Formula	Symmetry	System	Method	Result
SrPtAl₂	R3m	-	r²SCAN	basal-plane ρe-ph at room temperature 19.74 micro-ohm cm; c-axis electron-phonon resistivity at room temperature 46.22 micro-ohm cm; electron-phonon coupling parameter 0.517; mean free path le of conduction electrons at room temperature 7.878 nm
Sc₂OSeF₂	R-3m	-	HSE06	calculated direct gap Eg,dir 2.945 eV
PdCuAl₂	P4/mmm	on the lattice of PdCuZn2	PET-OMAD-S (machine-learned potential)	lowest q = 0 optical phonon frequency ν_opt (minus sign if imaginary) 92.32 cm-1
HfTaCS	P-6m2	-	r²SCAN	D(E) averaged from about 0.2 eV below to about 0.2 eV above EF 0.309 states/eV per atom